DFT results

compound  symmetry  system  method  remark  (0/−1) charge transition level above the VBM [eV]
alpha-quartz SiO2  P3221  vacancy of O next to a vacancy of Si, in its lowest form at each charge  r2SCAN  not checked against measurements  2.59